We ran r²SCAN+rVV10 on one Ar atom in borosilicate glass with an atomic ratio B:Si = 4:15 (modeled as Si<sub>30</sub>B<sub>8</sub>O<sub>72</sub>) (lowest-energy interstitial site of one cell, centre 3.39 Å from the nearest pristine host atom, shortest contact with the host Ar···O 3.41 Å, static configuration) (remark: the glass is a bond-switching model) and found that its largest harmonic wavenumber of the guest species with the host immobilized is 30 cm-1.
When one NH3 molecule in amorphous sp²-bonded BN (at one cell's lowest site, centred 2.07 Å from the nearest atom of the undisturbed glass, closest contact N to B 1.62 Å, at rest) is calculated with r²SCAN+rVV10 (remark: the glass is a bond-switching model; for the intact gas, which may also react with the glass), the 7th highest harmonic frequency of the guest (host atoms fixed) is 940 cm-1, the 8th highest harmonic frequency of the guest (host atoms fixed) is 900 cm-1, the 9th highest harmonic frequency of the guest (host atoms fixed) is 500 cm-1, the 10th highest harmonic frequency of the guest (host atoms fixed) is 360 cm-1, the 11th highest harmonic frequency of the guest (host atoms fixed) is 330 cm-1 and the 12th highest harmonic frequency of the guest (host atoms fixed) is 250 cm-1.
We ran r²SCAN+rVV10 on one H2O molecule in carbon-doped oxide (SiCOH) with two CH3 for every three Si (amorphous Si<sub>27</sub>C<sub>18</sub>O<sub>45</sub>H<sub>54</sub> model) (lowest-energy interstitial site of one cell, centre 2.92 Å from the nearest pristine host atom, shortest contact with the host H···O 2.07 Å, static configuration) (remark: the glass is a bond-switching model) and found that its largest harmonic wavenumber of the guest species with the host immobilized is 3800 cm-1, its 2nd highest harmonic frequency from the guest-only partial Hessian is 3700 cm-1, its harmonic wavenumber ν̃ of the 3rd highest guest mode in a rigid glass matrix is 1590 cm-1, its 4th highest harmonic frequency of the guest (host atoms fixed) is 460 cm-1, its 5th highest harmonic frequency of the guest (host atoms fixed) is 400 cm-1 and its 6th highest harmonic frequency of the guest (host atoms fixed) is 320 cm-1.
When one H2O molecule in non-crystalline SiBCN with 8 atom % H (represented by Si<sub>28</sub>B<sub>24</sub>N<sub>54</sub>C<sub>8</sub>H<sub>10</sub>) (guest at the saddle point, in the migration bottleneck of one glass model, centred 2.17 Å from the nearest atom before gas insertion, tightest contact O to H 2.06 Å) is calculated with r²SCAN+rVV10 (remark: the glass is a bond-switching model; for the intact gas, which may also react with the glass; what the saddle joins is unconfirmed; the barrier is only a lower bound for its path), the largest harmonic wavenumber of the guest species with the host immobilized is 3750 cm-1, the 2nd highest harmonic frequency from the guest-only partial Hessian is 3680 cm-1, the harmonic wavenumber ν̃ of the 3rd highest guest mode in a rigid glass matrix is 1610 cm-1, the 4th highest harmonic frequency of the guest (host atoms fixed) is 620 cm-1, the 5th highest harmonic frequency of the guest (host atoms fixed) is 490 cm-1 and the 6th highest harmonic frequency of the guest (host atoms fixed) is 360 cm-1.
We ran r²SCAN+rVV10 on one NH3 molecule in organosilicate glass (SiCOH) with CH2 as a quarter of its bridges (modelled as Si32C16O48H32) (at one cell's bottleneck, centred 0.84 Å from the nearest atom of the undisturbed glass, closest contact H to H 1.97 Å, at the transition state) (remark: the glass is a bond-switching model; what the saddle joins is unconfirmed; a lower path may be missing; the top is approximate, as no saddle converged) and found that its largest harmonic wavenumber of the guest species with the host immobilized is 3570 cm-1, its 2nd highest harmonic frequency from the guest-only partial Hessian is 3570 cm-1, its harmonic wavenumber ν̃ of the 3rd highest guest mode in a rigid glass matrix is 3450 cm-1, its 4th highest harmonic frequency of the guest (host atoms fixed) is 1660 cm-1, its 5th highest harmonic frequency of the guest (host atoms fixed) is 1650 cm-1 and its 6th highest harmonic frequency of the guest (host atoms fixed) is 1120 cm-1.
When one CH4 molecule in phosphosilicate glass (PSG) with P:Si = 1:8 (Si<sub>32</sub>P<sub>4</sub>O<sub>74</sub> model) (TS at one cell's bottleneck, 9 Si/1 P/10 O ring, center 2.12 Å from nearest undisplaced glass atom, min. contact H–O 2.07 Å) is calculated with r²SCAN+rVV10 (remark: the glass is a bond-switching model), the 7th highest harmonic frequency of the guest (host atoms fixed) is 1380 cm-1, the 8th highest harmonic frequency of the guest (host atoms fixed) is 1350 cm-1, the 9th highest harmonic frequency of the guest (host atoms fixed) is 1330 cm-1, the 10th highest harmonic frequency of the guest (host atoms fixed) is 510 cm-1, the 11th highest harmonic frequency of the guest (host atoms fixed) is 440 cm-1 and the 12th highest harmonic frequency of the guest (host atoms fixed) is 410 cm-1.
We ran r²SCAN+rVV10 on one NH3 molecule in Si<sub>4</sub>O<sub>5</sub>N<sub>2</sub> in the amorphous state (TS at one cell's bottleneck, 8 Si/4 N/4 O ring, center 1.95 Å from nearest undisplaced glass atom, min. contact H–O 2.32 Å) (remark: a learned potential made the glass) and found that its 7th highest harmonic frequency of the guest (host atoms fixed) is 480 cm-1, its 8th highest harmonic frequency of the guest (host atoms fixed) is 470 cm-1, its 9th highest harmonic frequency of the guest (host atoms fixed) is 300 cm-1, its 10th highest harmonic frequency of the guest (host atoms fixed) is 240 cm-1 and its 11th highest harmonic frequency of the guest (host atoms fixed) is 190 cm-1.
We ran r²SCAN+rVV10 on one CO2 molecule in amorphous SiO2 with one OH group to six Si (modelled as Si36O75H6) (at one cell's bottleneck, in a ring of 10 Si and 10 O atoms, centred 2.44 Å from the nearest atom of the undisturbed glass, closest contact C to O 2.59 Å, at the transition state) (remark: the glass is a bond-switching model) and found that its 7th highest harmonic frequency of the guest (host atoms fixed) is 150 cm-1 and its 8th highest harmonic frequency of the guest (host atoms fixed) is 110 cm-1.
When one NH3 molecule in silicon oxycarbide (amorphous, 9 at% C, 0 at% H, model formula Si<sub>42</sub>C<sub>10</sub>O<sub>64</sub>) (lowest-energy interstitial site of one cell, centre 2.42 Å from the nearest pristine host atom, shortest contact with the host N···Si 2.03 Å, static configuration) is calculated with r²SCAN+rVV10 (remark: the glass is a bond-switching model; for the intact gas, which may also react with the glass), the largest harmonic wavenumber of the guest species with the host immobilized is 3550 cm-1, the 2nd highest harmonic frequency from the guest-only partial Hessian is 3540 cm-1, the harmonic wavenumber ν̃ of the 3rd highest guest mode in a rigid glass matrix is 3430 cm-1, the 4th highest harmonic frequency of the guest (host atoms fixed) is 1630 cm-1, the 5th highest harmonic frequency of the guest (host atoms fixed) is 1610 cm-1 and the 6th highest harmonic frequency of the guest (host atoms fixed) is 1310 cm-1.
We ran r²SCAN+rVV10 on one CH4 molecule in a-Si:H with 10 at.% H (H<sub>12</sub>Si<sub>108</sub> model) (at one cell's bottleneck, in a ring of 9 Si atoms, centred 1.64 Å from the nearest atom of the undisturbed glass, closest contact H to H 1.96 Å, at the transition state) (remark: a learned potential made the glass; bonds of the glass change; a lower path may be missing) and found that its 7th highest harmonic frequency of the guest (host atoms fixed) is 1310 cm-1, its 8th highest harmonic frequency of the guest (host atoms fixed) is 1280 cm-1, its 9th highest harmonic frequency of the guest (host atoms fixed) is 1250 cm-1, its 10th highest harmonic frequency of the guest (host atoms fixed) is 550 cm-1, its 11th highest harmonic frequency of the guest (host atoms fixed) is 400 cm-1 and its 12th highest harmonic frequency of the guest (host atoms fixed) is 370 cm-1.
We ran r²SCAN+rVV10 on one H2 molecule in Si<sub>2</sub>N<sub>2</sub>O in the amorphous state (TS at one cell's bottleneck, 5 Si/3 N/2 O ring, center 1.5 Å from nearest undisplaced glass atom, min. contact H–O 1.89 Å) (remark: a learned potential made the glass) and found that its largest harmonic wavenumber of the guest species with the host immobilized is 4330 cm-1, its 2nd highest harmonic frequency from the guest-only partial Hessian is 1210 cm-1, its harmonic wavenumber ν̃ of the 3rd highest guest mode in a rigid glass matrix is 960 cm-1, its 4th highest harmonic frequency of the guest (host atoms fixed) is 770 cm-1 and its 5th highest harmonic frequency of the guest (host atoms fixed) is 510 cm-1.
When one CO2 molecule in hydrogenated amorphous silicon nitride (SiN:H) with 20% H (modelled as Si44N62H26) (at one cell's lowest site, centred 1.74 Å from the nearest atom of the undisturbed glass, closest contact O to H 1.97 Å, at rest) is calculated with r²SCAN+rVV10 (remark: the glass is a bond-switching model; for the intact gas, which may also react with the glass), the 7th highest harmonic frequency of the guest (host atoms fixed) is 170 cm-1, the 8th highest harmonic frequency of the guest (host atoms fixed) is 150 cm-1 and the 9th highest harmonic frequency of the guest (host atoms fixed) is 70 cm-1.
When one HF molecule in Si<sub>22</sub>C<sub>22</sub>O<sub>33</sub>H<sub>66</sub> model of organosilicate glass (SiCOH) with a methyl-to-silicon ratio of 1 (lowest-energy interstitial site of one cell, centre 2 Å from the nearest pristine host atom, shortest contact with the host H···O 1.60 Å, static configuration) is calculated with r²SCAN+rVV10 (remark: the glass is a bond-switching model), the largest harmonic wavenumber of the guest species with the host immobilized is 3300 cm-1, the 2nd highest harmonic frequency from the guest-only partial Hessian is 870 cm-1, the harmonic wavenumber ν̃ of the 3rd highest guest mode in a rigid glass matrix is 750 cm-1, the 4th highest harmonic frequency of the guest (host atoms fixed) is 220 cm-1, the 5th highest harmonic frequency of the guest (host atoms fixed) is 120 cm-1 and the 6th highest harmonic frequency of the guest (host atoms fixed) is 80 cm-1.
We ran r²SCAN+rVV10 on one H2 molecule in amorphous SiO<sub>2</sub> (densified) (transition-state structure in the ring of 8 Si and 8 O forming one cell's limiting constriction, whose centre lies 1.92 Å from the nearest atom of the undistorted network, shortest contact 2.18 Å from guest H to host O) (remark: the glass is a bond-switching model) and found that its largest harmonic wavenumber of the guest species with the host immobilized is 4480 cm-1, its 2nd highest harmonic frequency from the guest-only partial Hessian is 850 cm-1, its harmonic wavenumber ν̃ of the 3rd highest guest mode in a rigid glass matrix is 640 cm-1, its 4th highest harmonic frequency of the guest (host atoms fixed) is 490 cm-1 and its 5th highest harmonic frequency of the guest (host atoms fixed) is 190 cm-1.
When one CO molecule in amorphous SiCN:H dielectric whose H atomic fraction is 39% (represented by Si<sub>36</sub>N<sub>22</sub>C<sub>28</sub>H<sub>54</sub>) (lowest-energy interstitial site of one cell, centre 2.4 Å from the nearest pristine host atom, shortest contact with the host C···H 2.45 Å, static configuration) is calculated with r²SCAN+rVV10 (remark: the glass is a bond-switching model; for the intact gas, which may also react with the glass), the largest harmonic wavenumber of the guest species with the host immobilized is 2160 cm-1, the 2nd highest harmonic frequency from the guest-only partial Hessian is 170 cm-1, the harmonic wavenumber ν̃ of the 3rd highest guest mode in a rigid glass matrix is 150 cm-1, the 4th highest harmonic frequency of the guest (host atoms fixed) is 120 cm-1, the 5th highest harmonic frequency of the guest (host atoms fixed) is 80 cm-1 and the 6th highest harmonic frequency of the guest (host atoms fixed) is 70 cm-1.
We ran r²SCAN+rVV10 on one N2 molecule in Ta<sub>2</sub>O<sub>5</sub> in the amorphous state (lowest-energy interstitial site of one cell, centre 2.29 Å from the nearest pristine host atom, shortest contact with the host N···O 2.47 Å, static configuration) (remark: a learned potential made the glass) and found that its largest harmonic wavenumber of the guest species with the host immobilized is 2500 cm-1, its 2nd highest harmonic frequency from the guest-only partial Hessian is 260 cm-1, its harmonic wavenumber ν̃ of the 3rd highest guest mode in a rigid glass matrix is 240 cm-1, its 4th highest harmonic frequency of the guest (host atoms fixed) is 220 cm-1, its 5th highest harmonic frequency of the guest (host atoms fixed) is 200 cm-1 and its 6th highest harmonic frequency of the guest (host atoms fixed) is 130 cm-1.
We ran r²SCAN+rVV10 on one HCl molecule in a-C:H with 36 at.% H (modeled as C<sub>96</sub>H<sub>54</sub>) (most stable site in a single supercell, center 2.72 Å from the nearest unperturbed host atom, shortest guest–host distance d(H–H) = 2.26 Å, static) (remark: the glass is a bond-switching model; for the intact gas, which may also react with the glass) and found that its largest harmonic wavenumber of the guest species with the host immobilized is 2770 cm-1, its 2nd highest harmonic frequency from the guest-only partial Hessian is 340 cm-1, its harmonic wavenumber ν̃ of the 3rd highest guest mode in a rigid glass matrix is 260 cm-1, its 4th highest harmonic frequency of the guest (host atoms fixed) is 80 cm-1, its 5th highest harmonic frequency of the guest (host atoms fixed) is 60 cm-1 and its 6th highest harmonic frequency of the guest (host atoms fixed) is 50 cm-1.
When one Ne atom in amorphous TiO2 (at one cell's bottleneck, in a ring of 4 Ti and 4 O atoms, centred 0.99 Å from the nearest atom of the undisturbed glass, closest contact Ne to O 2.19 Å, at the transition state) is calculated with r²SCAN+rVV10 (remark: a learned potential made the glass; bonds of the glass change), the largest harmonic wavenumber of the guest species with the host immobilized is 410 cm-1 and the 2nd highest harmonic frequency from the guest-only partial Hessian is 310 cm-1.
When one Ne atom in HfO<sub>2</sub> in the amorphous state (lowest-energy interstitial site of one cell, centre 2.07 Å from the nearest pristine host atom, shortest contact with the host Ne···O 2.30 Å, static configuration) is calculated with r²SCAN+rVV10 (remark: a learned potential made the glass), the largest harmonic wavenumber of the guest species with the host immobilized is 320 cm-1, the 2nd highest harmonic frequency from the guest-only partial Hessian is 210 cm-1 and the harmonic wavenumber ν̃ of the 3rd highest guest mode in a rigid glass matrix is 110 cm-1.
We ran r²SCAN+rVV10 on one Ar atom in GeS<sub>2</sub> in the amorphous state (lowest-energy interstitial site of one cell, centre 3.35 Å from the nearest pristine host atom, shortest contact with the host Ar···S 3.40 Å, static configuration) (remark: a learned potential made the glass) and found that its largest harmonic wavenumber of the guest species with the host immobilized is 90 cm-1, its 2nd highest harmonic frequency from the guest-only partial Hessian is 60 cm-1 and its harmonic wavenumber ν̃ of the 3rd highest guest mode in a rigid glass matrix is 40 cm-1.
When one HCl molecule in fluorosilicate glass (SiOF) with 7% F (modelled as Si36F8O68) (at one cell's bottleneck, in a ring of 7 Si and 7 O atoms, centred 2.02 Å from the nearest atom of the undisturbed glass, closest contact H to O 1.80 Å, at the transition state) is calculated with r²SCAN+rVV10 (remark: the glass is a bond-switching model), the largest harmonic wavenumber of the guest species with the host immobilized is 2730 cm-1, the 2nd highest harmonic frequency from the guest-only partial Hessian is 590 cm-1, the harmonic wavenumber ν̃ of the 3rd highest guest mode in a rigid glass matrix is 390 cm-1, the 4th highest harmonic frequency of the guest (host atoms fixed) is 240 cm-1 and the 5th highest harmonic frequency of the guest (host atoms fixed) is 190 cm-1.
When one Xe atom in hydrogenated amorphous SiC with 42 atomic percent hydrogen (simulated as Si<sub>40</sub>C<sub>44</sub>H<sub>60</sub>) (lowest-energy interstitial site of one cell, centre 2.2 Å from the nearest pristine host atom, shortest contact with the host Xe···H 2.53 Å, static configuration) is calculated with r²SCAN+rVV10 (remark: the glass is a bond-switching model), the largest harmonic wavenumber of the guest species with the host immobilized is 130 cm-1, the 2nd highest harmonic frequency from the guest-only partial Hessian is 80 cm-1 and the harmonic wavenumber ν̃ of the 3rd highest guest mode in a rigid glass matrix is 70 cm-1.
When one triplet O2 molecule in non-crystalline SiOCN with 11 atom % H (represented by Si<sub>40</sub>O<sub>40</sub>N<sub>18</sub>C<sub>10</sub>H<sub>14</sub>) (lowest-energy interstitial site of one cell, centre 2.95 Å from the nearest pristine host atom, shortest contact with the host O···H 2.54 Å, static configuration) is calculated with r²SCAN+rVV10 (remark: the glass is a bond-switching model; the search can miss sites where the gas takes an electron or reacts), the largest harmonic wavenumber of the guest species with the host immobilized is 1630 cm-1, the 2nd highest harmonic frequency from the guest-only partial Hessian is 80 cm-1, the harmonic wavenumber ν̃ of the 3rd highest guest mode in a rigid glass matrix is 70 cm-1, the 4th highest harmonic frequency of the guest (host atoms fixed) is 60 cm-1 and the 5th highest harmonic frequency of the guest (host atoms fixed) is 40 cm-1.
When one N2 molecule in HfSiO<sub>4</sub> in the amorphous state (lowest-energy interstitial site of one cell, centre 3.1 Å from the nearest pristine host atom, shortest contact with the host N···Hf 2.71 Å, static configuration) is calculated with r²SCAN+rVV10 (remark: a learned potential made the glass; bonds of the glass change), the largest harmonic wavenumber of the guest species with the host immobilized is 2500 cm-1, the 2nd highest harmonic frequency from the guest-only partial Hessian is 210 cm-1, the harmonic wavenumber ν̃ of the 3rd highest guest mode in a rigid glass matrix is 140 cm-1, the 4th highest harmonic frequency of the guest (host atoms fixed) is 130 cm-1, the 5th highest harmonic frequency of the guest (host atoms fixed) is 90 cm-1 and the 6th highest harmonic frequency of the guest (host atoms fixed) is 50 cm-1.
When one H2 molecule in TiSi<sub>2</sub>O<sub>6</sub> in the amorphous state (lowest-energy interstitial site of one cell, centre 2.41 Å from the nearest pristine host atom, shortest contact with the host H···O 2.29 Å, static configuration) is calculated with r²SCAN+rVV10 (remark: a learned potential made the glass), the largest harmonic wavenumber of the guest species with the host immobilized is 4220 cm-1, the 2nd highest harmonic frequency from the guest-only partial Hessian is 750 cm-1, the harmonic wavenumber ν̃ of the 3rd highest guest mode in a rigid glass matrix is 490 cm-1, the 4th highest harmonic frequency of the guest (host atoms fixed) is 360 cm-1, the 5th highest harmonic frequency of the guest (host atoms fixed) is 290 cm-1 and the 6th highest harmonic frequency of the guest (host atoms fixed) is 220 cm-1.
We ran r²SCAN+rVV10 on one Ne atom in Si<sub>30</sub>C<sub>10</sub>O<sub>55</sub>H<sub>30</sub> model of organosilicate glass (SiCOH) with a methyl-to-silicon ratio of 1:3 (transition state at the bottleneck of one cell, ring of 13 Si and 13 O atoms, centered 1.55 Å from the nearest atom of the unperturbed glass, shortest contact Ne–H 2.25 Å) (remark: the glass is a bond-switching model) and found that its largest harmonic wavenumber of the guest species with the host immobilized is 170 cm-1 and its 2nd highest harmonic frequency from the guest-only partial Hessian is 120 cm-1.
When one H2 molecule in Ga<sub>2</sub>O<sub>3</sub> in the amorphous state (transition-state structure in the ring of 4 Ga and 4 O forming one cell's limiting constriction, whose centre lies 1.98 Å from the nearest atom of the undistorted network, shortest contact 1.89 Å from guest H to host O) is calculated with r²SCAN+rVV10 (remark: a learned potential made the glass; for the intact gas, which may also react with the glass), the largest harmonic wavenumber of the guest species with the host immobilized is 4280 cm-1, the 2nd highest harmonic frequency from the guest-only partial Hessian is 1030 cm-1, the harmonic wavenumber ν̃ of the 3rd highest guest mode in a rigid glass matrix is 960 cm-1, the 4th highest harmonic frequency of the guest (host atoms fixed) is 750 cm-1 and the 5th highest harmonic frequency of the guest (host atoms fixed) is 610 cm-1.
When one CO2 molecule in borophosphosilicate glass with three B and two P to 14 Si (modelled as Si28B6P4O75) (at one cell's bottleneck, in a ring of 8 Si, 1 B, 2 P and 11 O atoms, centred 1.85 Å from the nearest atom of the undisturbed glass, closest contact C to O 2.52 Å, at the transition state) is calculated with r²SCAN+rVV10 (remark: the glass is a bond-switching model), the 7th highest harmonic frequency of the guest (host atoms fixed) is 130 cm-1 and the 8th highest harmonic frequency of the guest (host atoms fixed) is 120 cm-1.